Relaxed structures from a DFT study of these cases:
- a Ga vacancy with added H near the interface of amorphous SiO2 on β-Ga2O3(-201)
- a Ga vacancy near the interface of amorphous SiO2 on β-Ga2O3(-201)

They can include metastable forms and reference structures, such as a clean host or a free molecule. Learned potentials proposed many of the starting structures, and made any amorphous part.

A periodic cell (Ga59O156Si33, charge -2, net moment 1 μB), relaxed in r2SCAN:
248
Lattice="10.5862 0 0 0.3246 10.5813 0 0 0 27.0751" pbc="T T T"
Ga 4.123 6.859 0.335
Ga 8.016 0.598 0.409
Ga 10.292 2.889 0.682
Ga 1.788 4.77 0.712
O 9.813 1.102 0.837
O 3.546 5.17 0.823
O 5.855 7.186 0.911
O 8.069 9.395 0.907
O 1.47 3.021 1.095
O 8.985 6.534 1.061
O 2.094 0.325 1.223
O 10.781 8.887 1.271
O 6.959 1.654 1.423
O 3.053 8.015 1.396
Ga 6.399 8.848 1.383
O 4.148 2.378 1.481
O 6.323 4.476 1.462
O 5.152 10.121 1.53
O 9.089 3.872 1.577
O 0.855 6 1.677
Ga 4.59 4.089 2.23
Ga 0.188 0.071 2.3
Ga 7.467 3.245 2.34
Ga 6.617 6.103 2.338
Ga 9.063 8.461 2.292
Ga 5.34 1.214 2.375
Ga 2.507 2.096 2.414
Ga 1.509 7.544 2.471
Ga 3.56 9.606 2.46
Ga 9.719 5.469 2.567
O 7.241 7.989 2.991
O 0.818 1.538 3.294
O 1.741 9.319 3.34
O 9.553 10.057 3.261
O 3.006 3.688 3.38
O 5.106 5.679 3.381
O 10.08 7.288 3.42
O 3.52 0.745 3.472
O 5.805 2.873 3.472
O 7.977 5.301 3.458
O 6.411 0.068 3.625
O 8.578 2.262 3.636
O 0.19 4.365 3.703
O 4.6 8.515 3.671
O 2.383 6.514 3.778
Ga 8.066 0.603 4.195
Ga 10.263 2.683 4.219
Ga 1.889 4.811 4.268
Ga 4.097 6.861 4.313
Ga 6.245 9.027 4.311
Ga 3.438 0.932 5.337
Ga 5.606 3.091 5.296
Ga 7.785 5.243 5.325
Ga 9.959 7.339 5.312
Ga 1.569 9.432 5.263
O 7.311 3.55 5.837
O 9.499 5.646 5.846
O 1.074 7.759 5.817
O 3.263 9.821 5.837
O 5.135 1.396 5.857
O 0.061 0.071 5.961
O 7.907 0.732 6.048
O 2.274 2.163 6.04
O 6.583 6.438 6.013
O 8.721 8.527 5.959
O 10.116 2.829 6.065
O 4.444 4.28 6.067
O 1.719 4.923 6.107
O 3.884 7.033 6.137
O 6.03 9.163 6.111
Ga 9.399 10.062 7.039
Ga 0.716 1.581 7.078
Ga 8.309 2.488 7.1
Ga 2.915 3.679 7.142
Ga 10.515 4.561 7.124
Ga 2.108 6.668 7.118
Ga 7.213 7.928 7.149
Ga 6.116 0.374 7.157
Ga 5.071 5.797 7.161
Ga 4.265 8.793 7.179
O 9.519 1.236 8.069
O 1.136 3.315 8.129
O 8.952 3.989 8.128
O 0.541 6.104 8.075
O 2.688 8.213 8.098
O 7.643 9.69 8.074
O 4.872 10.367 8.111
O 6.787 1.898 8.164
O 3.313 5.427 8.164
O 5.491 7.551 8.158
O 10.452 8.956 8.156
O 1.736 0.485 8.257
O 3.957 2.595 8.33
O 6.118 4.705 8.306
O 8.272 6.797 8.276
Ga 9.953 7.302 8.826
Ga 1.522 9.407 8.855
Ga 3.39 0.949 8.97
Ga 5.609 3.068 9.02
Ga 7.781 5.16 8.99
Ga 9.372 1.329 9.93
Ga 1.009 3.424 10.025
Ga 7.45 9.807 9.98
Ga 3.212 5.546 10.057
Ga 5.416 7.684 10.093
O 9.196 10.219 10.347
O 0.455 1.758 10.529
O 7.128 8.11 10.491
O 2.693 3.859 10.57
O 4.922 5.979 10.574
O 10.057 7.424 10.597
O 4.186 8.887 10.666
O 1.378 9.484 10.665
O 5.988 0.374 10.811
O 3.158 1.115 10.766
O 10.377 4.571 10.788
O 7.532 4.845 10.753
O 5.475 3.153 10.854
O 2.072 6.718 10.856
O 8.323 2.213 11.24
Ga 10.243 9.102 11.518
Ga 0.337 6.185 11.73
Ga 2.695 8.33 11.762
Ga 1.484 0.663 11.879
Ga 8.837 4.137 11.889
Ga 5.899 4.895 11.851
Ga 4.642 10.419 11.928
Ga 6.398 1.827 12.026
Ga 3.604 2.776 11.967
O 8.628 8.593 12.414
O 10.366 0.119 12.6
O 2.926 9.976 12.691
O 4.73 1.516 12.815
O 4.236 4.388 12.816
O 9.142 5.774 12.8
O 0.728 7.89 12.793
Ga 9.104 1.358 12.87
O 1.941 2.291 12.875
O 1.396 5.126 12.992
O 6.532 6.255 13.007
O 3.696 7.258 13.036
O 5.637 9.311 13.104
O 6.896 3.525 13.164
O 9.689 3.038 13.286
O 7.467 0.704 13.352
Ga 3.089 5.635 13.459
Ga 7.404 9.483 13.454
Ga 0.828 3.499 13.692
Ga 5.423 7.581 13.784
Si 8.148 6.52 13.969
Si 0.399 7.864 14.398
O 7.284 7.932 14.507
O 9.548 7.261 14.723
Si 6.94 3.861 14.787
O 0.769 9.349 14.941
O 7.777 5.23 15.014
O 1.471 6.855 15.081
O 0.723 4.103 15.432
O 5.454 3.981 15.506
O 4.772 7.242 15.47
O 9.201 0.395 15.637
O 7.598 2.561 15.55
O 3.074 5.177 15.624
Si 1.42 5.462 15.893
Si 0.43 10.427 16.068
O 1.101 1.131 16.276
Si 8.05 1.276 16.386
O 3.184 2.809 16.433
Si 4.117 4.129 16.368
Si 4.8 8.059 16.8
O 6.798 0.38 16.926
O 3.863 9.412 16.865
O 6.322 8.502 17.214
Si 2.048 2.022 17.268
O 0.872 5.851 17.357
O 0.471 9.574 17.439
O 8.852 1.714 17.724
O 4.412 4.611 17.909
Si 6.692 9.831 18.029
O 4.186 7.197 18.062
O 2.935 1.086 18.23
O 8.034 4.146 18.189
O 1.211 2.953 18.319
Si 3.756 10.152 18.308
Si 10.713 6.258 18.721
O 9.09 6.438 18.707
Si 4.81 5.92 18.801
O 6.415 6.133 18.816
Si 8.389 2.728 18.862
Si 0.965 9.203 18.922
O 5.306 10.195 18.861
Si 7.846 5.478 19.089
O 7.935 9.562 19.056
O 2.545 9.458 19.167
O 0.724 7.646 19.254
O 7.024 2.201 19.583
Si 0.555 3.458 19.715
O 0.475 5.07 19.754
O 10.529 10.078 19.85
O 9.647 2.844 19.872
O 4.269 5.867 20.335
Si 8.978 9.806 20.273
O 7.849 4.998 20.644
O 8.124 0.477 21.132
Si 6.942 1.558 21.074
O 1.342 3.071 21.058
O 5.51 0.852 21.34
O 9.061 8.565 21.322
O 3.316 10.266 21.72
Si 4.369 5.577 21.936
Si 7.279 4.362 22.02
O 3.52 2.3 22.082
O 7.319 2.744 22.102
Si 4.117 0.821 22.158
O 5.71 4.71 22.189
Si 2.312 3.331 22.313
O 3.007 4.789 22.353
O 0.868 8.783 22.529
Si 9.804 8.665 22.765
Si 2.15 9.77 22.804
O 4.501 6.866 22.917
O 8.253 4.931 23.17
O 1.173 0.583 23.265
O 9.275 10.016 23.507
O 9.309 7.354 23.582
O 4.46 0.576 23.721
O 1.488 3.074 23.713
O 3.041 9.187 24.016
Si 8.265 6.224 24.143
O 6.727 6.645 24.269
Si 0.945 1.7 24.39
Si 5.219 7.203 24.367
O 5.537 8.797 24.537
Si 4.384 9.895 24.631
O 9.956 1.592 24.759
Si 9.011 0.242 24.91
O 8.728 5.791 25.61
O 4.29 6.751 25.592
O 7.699 0.729 25.68
O 1.725 1.384 25.785
O 9.939 9.682 25.906
O 4.103 10.405 26.139
O 0.235 7.22 26.3
O 1.811 9.354 26.33
Si 2.282 0.135 26.68
O 0.145 4.628 26.715
Si 0.38 8.765 26.704
Si 9.802 6.027 26.78

A periodic cell (Ga59O156Si33, charge -2, net moment 1 μB), relaxed in r2SCAN:
248
Lattice="10.5862 0 0 0.3246 10.5813 0 0 0 27.0751" pbc="T T T"
Ga 4.139 6.877 0.338
Ga 8.029 0.603 0.426
Ga 10.304 2.897 0.694
Ga 1.8 4.784 0.717
O 3.56 5.186 0.821
O 9.826 1.111 0.852
O 5.871 7.196 0.924
O 8.085 9.401 0.925
O 1.484 3.032 1.095
O 8.996 6.537 1.076
O 2.105 0.336 1.227
O 10.795 8.89 1.286
O 6.972 1.663 1.435
O 3.071 8.026 1.406
Ga 6.414 8.856 1.399
O 4.163 2.391 1.487
O 6.34 4.486 1.474
O 5.168 10.131 1.535
O 9.105 3.878 1.595
O 0.876 6.005 1.701
Ga 4.604 4.102 2.236
Ga 0.204 0.078 2.311
Ga 9.08 8.467 2.31
Ga 5.352 1.225 2.383
Ga 2.521 2.108 2.418
Ga 7.481 3.252 2.354
Ga 6.634 6.112 2.352
Ga 1.532 7.553 2.483
Ga 3.577 9.617 2.467
Ga 9.735 5.475 2.58
O 7.258 7.994 3.008
O 0.833 1.549 3.298
O 1.759 9.327 3.349
O 9.572 10.062 3.276
O 3.016 3.706 3.378
O 5.125 5.689 3.396
O 10.094 7.292 3.441
O 3.535 0.756 3.475
O 5.819 2.881 3.479
O 7.992 5.308 3.477
O 6.428 0.074 3.632
O 8.592 2.265 3.649
O 0.2 4.375 3.726
O 4.62 8.524 3.68
O 2.406 6.532 3.799
Ga 8.083 0.605 4.206
Ga 10.278 2.687 4.232
Ga 1.903 4.826 4.274
Ga 4.121 6.872 4.333
Ga 6.26 9.038 4.324
Ga 3.455 0.934 5.344
Ga 5.627 3.089 5.304
Ga 7.804 5.235 5.342
Ga 9.985 7.337 5.333
Ga 1.6 9.434 5.275
O 7.333 3.541 5.846
O 1.099 7.764 5.836
O 3.295 9.818 5.841
O 5.156 1.39 5.853
O 9.51 5.652 5.877
O 0.086 0.065 5.974
O 2.284 2.171 6.026
O 8.752 8.514 6.003
O 7.928 0.707 6.061
O 10.122 2.822 6.079
O 4.472 4.285 6.072
O 1.734 4.944 6.113
O 6.619 6.43 6.062
O 6.069 9.155 6.128
O 3.937 7.047 6.162
Ga 0.738 1.583 7.086
Ga 8.337 2.48 7.112
Ga 2.931 3.684 7.13
Ga 10.528 4.574 7.143
Ga 2.125 6.675 7.138
Ga 9.435 10.055 7.056
Ga 6.139 0.359 7.15
Ga 5.101 5.796 7.188
Ga 7.247 7.917 7.182
Ga 4.3 8.79 7.204
O 9.536 1.213 8.086
O 6.809 1.882 8.143
O 1.151 3.33 8.109
O 8.963 3.992 8.143
O 3.344 5.431 8.149
O 0.547 6.122 8.1
O 2.718 8.216 8.103
O 7.665 9.672 8.114
O 4.892 10.371 8.104
O 1.77 0.482 8.244
O 5.556 7.58 8.233
O 10.469 8.959 8.201
O 3.97 2.584 8.303
O 6.148 4.693 8.322
O 8.266 6.83 8.396
Ga 9.975 7.314 8.903
Ga 1.555 9.411 8.857
Ga 3.417 0.947 8.979
Ga 5.623 3.038 8.978
Ga 7.802 5.149 9.028
Ga 9.422 1.303 9.957
Ga 1.019 3.455 10.004
Ga 3.245 5.559 10.037
Ga 7.458 9.856 9.98
Ga 5.497 7.722 10.18
O 0.507 1.781 10.48
O 2.714 3.869 10.525
O 4.959 6 10.544
O 9.198 10.206 10.453
O 5.918 0.427 10.682
O 10.368 4.604 10.75
O 9.985 7.448 10.687
O 4.216 8.891 10.71
O 1.414 9.493 10.66
O 3.164 1.137 10.765
O 5.491 3.136 10.806
O 7.546 4.938 10.82
O 2.081 6.745 10.751
O 7.096 8.32 10.924
O 8.35 2.258 11.173
Ga 10.331 9.127 11.607
Ga 0.431 6.197 11.672
Ga 5.844 4.79 11.753
Ga 2.671 8.351 11.778
Ga 1.548 0.712 11.878
Ga 8.863 4.096 11.869
Ga 6.416 1.768 11.984
Ga 3.588 2.753 11.952
Ga 4.678 10.394 11.974
O 10.48 0.231 12.561
O 0.878 7.847 12.741
O 2.966 10 12.704
O 4.747 1.509 12.794
O 4.159 4.371 12.761
Ga 9.09 1.299 12.869
O 1.958 2.319 12.891
O 1.395 5.091 12.911
O 9.192 5.694 12.89
Ga 7.551 9.126 12.939
O 7.471 0.505 13.043
O 3.601 7.279 13.045
O 6.858 3.463 13.118
O 5.926 5.938 13.231
O 9.337 8.78 13.172
O 5.722 9.29 13.176
O 9.665 2.998 13.279
Ga 3.047 5.636 13.474
Ga 0.799 3.504 13.682
Ga 5.271 7.616 13.801
O 7.297 7.451 13.961
Si 8.438 6.294 14.206
Si 10.763 7.993 14.261
Si 6.827 3.78 14.736
O 1.366 6.948 14.946
O 0.716 9.39 14.923
O 9.571 7.11 15.047
O 7.787 5.054 15.059
O 0.644 4.208 15.379
O 7.43 2.45 15.473
O 5.363 3.991 15.464
O 3.006 5.264 15.54
O 4.798 7.296 15.517
O 9.137 0.42 15.611
Si 1.319 5.601 15.799
Si 0.371 10.463 16.039
O 1.043 1.17 16.26
Si 4.024 4.201 16.315
Si 7.98 1.261 16.379
O 3.075 2.897 16.385
Si 4.774 8.115 16.842
O 3.843 9.466 16.868
O 6.756 0.391 16.996
Si 1.99 2.069 17.242
O 0.846 5.936 17.308
O 6.305 8.527 17.252
O 0.391 9.637 17.43
O 8.808 1.78 17.672
O 4.333 4.686 17.853
O 4.141 7.262 18.094
Si 6.647 9.852 18.09
O 2.932 1.156 18.18
O 7.968 4.176 18.185
O 1.161 2.977 18.315
Si 3.71 10.213 18.304
Si 10.668 6.314 18.667
O 9.038 6.474 18.662
Si 8.348 2.757 18.84
Si 4.753 5.954 18.792
O 6.36 6.151 18.811
Si 0.901 9.257 18.901
O 5.247 10.212 18.898
Si 7.802 5.515 19.076
O 2.477 9.541 19.146
O 7.877 9.574 19.125
O 0.668 7.698 19.228
O 7.005 2.199 19.578
Si 0.506 3.509 19.698
O 0.425 5.12 19.699
O 9.603 2.883 19.852
O 10.479 10.119 19.858
O 4.223 5.872 20.331
Si 8.944 9.831 20.314
O 7.829 5.053 20.637
Si 6.925 1.587 21.082
O 1.285 3.152 21.057
O 8.098 0.501 21.178
O 9.047 8.582 21.349
O 5.49 0.889 21.351
O 3.305 10.276 21.717
Si 4.346 5.6 21.934
O 3.467 2.318 22.035
Si 7.264 4.404 22.009
Si 4.088 0.851 22.149
O 7.306 2.787 22.089
O 5.693 4.743 22.18
Si 2.277 3.363 22.303
O 2.991 4.811 22.37
O 0.864 8.792 22.532
Si 9.805 8.676 22.782
Si 2.14 9.787 22.802
O 4.49 6.891 22.913
O 8.237 4.962 23.166
O 1.157 0.599 23.256
O 9.281 10.026 23.528
O 9.317 7.366 23.604
O 4.414 0.629 23.72
O 1.475 3.088 23.713
O 3.028 9.214 24.022
Si 8.26 6.243 24.152
O 6.726 6.682 24.275
Si 0.941 1.71 24.391
Si 5.217 7.241 24.355
O 5.533 8.84 24.495
Si 4.374 9.929 24.622
O 9.955 1.606 24.775
Si 9.016 0.253 24.928
O 8.721 5.799 25.619
O 4.3 6.803 25.594
O 7.702 0.735 25.699
O 1.728 1.385 25.781
O 9.95 9.698 25.927
O 4.109 10.416 26.14
O 0.234 7.229 26.311
O 1.821 9.355 26.345
Si 2.288 0.142 26.683
O 0.149 4.642 26.727
Si 0.388 8.772 26.718
Si 9.799 6.034 26.786

A periodic cell (Ga59O156Si33, charge -1), relaxed in r2SCAN:
248
Lattice="10.5862 0 0 0.3246 10.5813 0 0 0 27.0751" pbc="T T T"
Ga 4.162 6.877 0.33
Ga 8.057 0.608 0.41
Ga 10.335 2.902 0.672
Ga 1.824 4.791 0.699
O 9.851 1.119 0.845
O 3.584 5.191 0.834
O 5.896 7.198 0.913
O 8.118 9.408 0.924
O 1.512 3.042 1.093
O 9.014 6.533 1.074
O 2.127 0.337 1.217
O 10.816 8.888 1.281
O 7.011 1.668 1.434
O 3.103 8.029 1.405
Ga 6.444 8.859 1.365
O 4.195 2.402 1.48
O 6.373 4.495 1.469
O 5.203 10.137 1.523
O 9.146 3.877 1.601
O 0.907 6.006 1.699
Ga 4.635 4.114 2.225
Ga 0.235 0.089 2.292
Ga 7.516 3.26 2.341
Ga 6.67 6.122 2.34
Ga 9.109 8.479 2.306
Ga 5.386 1.234 2.363
Ga 2.553 2.119 2.405
Ga 3.605 9.626 2.441
Ga 1.558 7.562 2.466
Ga 9.771 5.481 2.567
O 7.284 8.006 2.998
O 0.868 1.555 3.294
O 1.789 9.337 3.338
O 9.606 10.074 3.274
O 3.057 3.707 3.387
O 5.164 5.699 3.398
O 10.128 7.303 3.434
O 3.568 0.764 3.46
O 5.856 2.893 3.471
O 8.03 5.323 3.472
O 6.453 0.099 3.636
O 8.62 2.289 3.662
O 0.231 4.394 3.738
O 4.637 8.545 3.679
O 2.43 6.549 3.8
Ga 8.114 0.621 4.187
Ga 10.316 2.699 4.215
Ga 1.94 4.838 4.261
Ga 4.149 6.887 4.312
Ga 6.286 9.053 4.294
Ga 1.643 9.444 5.248
Ga 3.5 0.949 5.317
Ga 5.674 3.105 5.286
Ga 7.855 5.247 5.326
Ga 10.033 7.35 5.317
O 1.14 7.785 5.844
O 3.33 9.841 5.841
O 5.192 1.415 5.858
O 7.37 3.564 5.862
O 9.553 5.673 5.886
O 0.139 0.077 5.973
O 2.341 2.182 6.029
O 8.804 8.532 5.998
O 7.972 0.732 6.055
O 10.183 2.836 6.074
O 4.529 4.291 6.091
O 1.793 4.956 6.114
O 6.671 6.431 6.077
O 6.112 9.169 6.108
O 3.983 7.056 6.154
Ga 9.486 10.074 7.032
Ga 6.186 0.382 7.123
Ga 0.796 1.591 7.066
Ga 8.392 2.488 7.093
Ga 2.987 3.691 7.121
Ga 10.595 4.585 7.122
Ga 2.179 6.69 7.127
Ga 5.149 5.807 7.174
Ga 7.296 7.943 7.15
Ga 4.344 8.811 7.168
O 9.595 1.233 8.08
O 1.227 3.345 8.114
O 9.029 3.998 8.124
O 0.603 6.134 8.097
O 2.778 8.229 8.101
O 7.709 9.706 8.095
O 4.951 10.377 8.102
O 6.858 1.901 8.157
O 3.407 5.452 8.171
O 5.604 7.608 8.217
O 10.51 8.984 8.197
O 1.816 0.505 8.257
O 4.004 2.601 8.333
O 6.179 4.721 8.367
O 8.308 6.866 8.382
Ga 1.603 9.425 8.827
Ga 7.874 5.17 8.948
Ga 10.024 7.333 8.869
Ga 3.475 0.942 8.979
Ga 5.66 3.047 8.978
Ga 9.491 1.33 9.941
Ga 7.498 9.965 9.936
Ga 1.132 3.461 9.99
Ga 3.326 5.618 10.05
Ga 5.538 7.812 10.116
O 9.244 10.238 10.44
O 0.565 1.812 10.508
O 2.804 3.934 10.596
O 5.038 6.092 10.591
O 1.446 9.501 10.637
O 5.944 0.511 10.668
O 10.449 4.599 10.691
O 2.137 6.788 10.741
O 10.016 7.448 10.661
O 4.261 8.96 10.691
O 3.213 1.178 10.765
O 5.471 3.233 10.84
O 7.695 4.97 10.769
O 7.135 8.415 10.879
O 8.388 2.274 11.139
Ga 6.063 4.849 11.598
Ga 0.48 6.192 11.61
Ga 10.365 9.129 11.566
Ga 2.71 8.418 11.723
Ga 8.995 4.027 11.812
Ga 1.579 0.758 11.884
Ga 3.647 2.782 11.921
Ga 6.472 1.783 12.013
Ga 4.708 10.431 12.006
O 10.524 0.196 12.564
O 0.872 7.819 12.738
O 2.988 10.047 12.693
O 4.784 1.571 12.811
Ga 7.524 9.043 12.793
Ga 9.12 1.24 12.901
O 2.042 2.359 12.891
O 1.394 5.076 12.863
O 9.238 5.589 12.871
O 7.496 0.454 12.985
O 6.888 3.411 13.097
O 4.018 4.687 13.072
O 3.594 7.402 13.054
O 9.312 8.744 13.124
O 9.734 2.933 13.249
O 5.318 5.393 13.231
O 5.732 9.26 13.178
O 7.159 7.171 13.529
Ga 0.842 3.502 13.683
Ga 2.721 5.997 13.729
Ga 5.294 7.525 13.746
Si 8.369 6.204 14.096
Si 10.615 7.983 14.182
Si 6.745 3.717 14.721
O 1.274 6.812 14.894
O 0.641 9.292 14.937
O 7.661 5.036 14.991
O 9.426 7.094 14.963
O 7.384 2.398 15.447
O 0.603 4.142 15.392
O 5.295 3.907 15.488
O 4.848 7.193 15.466
O 9.101 0.378 15.585
O 2.919 5.287 15.736
Si 1.226 5.524 15.892
Si 10.903 10.391 16.046
O 1.002 1.087 16.254
O 3.003 2.847 16.346
Si 7.936 1.212 16.363
Si 3.966 4.142 16.36
Si 4.784 8.013 16.805
O 3.839 9.354 16.82
O 6.728 0.317 16.967
Si 1.958 1.991 17.227
O 6.309 8.439 17.22
O 0.647 5.962 17.307
O 0.328 9.56 17.431
O 8.763 1.75 17.645
O 4.314 4.566 17.907
O 4.123 7.148 18.03
O 2.938 1.072 18.113
Si 6.635 9.771 18.065
O 7.981 4.158 18.195
O 1.15 2.906 18.312
Si 3.697 10.124 18.25
Si 10.581 6.295 18.736
Si 8.325 2.719 18.832
Si 4.715 5.872 18.806
O 6.316 6.083 18.837
O 8.964 6.481 18.764
Si 0.867 9.211 18.905
O 5.226 10.113 18.857
Si 7.759 5.466 19.123
O 2.453 9.478 19.094
O 7.866 9.52 19.1
O 0.641 7.658 19.274
O 6.979 2.172 19.565
Si 0.483 3.445 19.693
O 0.388 5.058 19.686
O 9.586 2.809 19.838
O 10.456 10.091 19.852
O 4.174 5.844 20.338
Si 8.919 9.789 20.305
O 7.792 4.975 20.666
Si 6.88 1.542 21.063
O 1.261 3.108 21.051
O 8.054 0.456 21.159
O 5.441 0.842 21.294
O 9.029 8.543 21.339
O 3.262 10.243 21.696
Si 4.309 5.569 21.943
O 3.444 2.288 22.019
Si 7.216 4.339 22.04
Si 4.053 0.815 22.118
O 7.245 2.723 22.099
O 5.649 4.7 22.19
Si 2.253 3.329 22.298
O 2.952 4.783 22.373
O 0.841 8.753 22.533
Si 9.782 8.631 22.776
Si 2.116 9.75 22.798
O 4.467 6.863 22.914
O 8.194 4.895 23.194
O 1.134 0.561 23.259
O 9.253 9.979 23.525
O 9.295 7.312 23.584
O 4.405 0.594 23.683
O 1.452 3.056 23.705
O 3.017 9.186 24.012
Si 8.238 6.199 24.151
O 6.708 6.649 24.275
Si 5.203 7.217 24.349
Si 0.914 1.682 24.381
O 5.523 8.814 24.49
Si 4.366 9.907 24.601
O 9.925 1.587 24.751
Si 8.999 0.228 24.91
O 8.712 5.776 25.623
O 4.287 6.783 25.592
O 7.689 0.706 25.693
O 1.695 1.369 25.78
O 9.965 9.701 25.922
O 4.108 10.419 26.116
O 0.23 7.224 26.299
O 1.837 9.335 26.348
Si 2.29 0.134 26.668
O 0.166 4.643 26.72
Si 0.396 8.765 26.708
Si 9.801 6.027 26.773
